orthorhombic Ti2Pt3 (Cmcm, no. 63), (001) surface, film 4.6 angstroms in thickness / r²SCAN+SOC (remark: doubtful: it includes the strain energy of another functional's geometry) / surface energy: 1.64 J/m2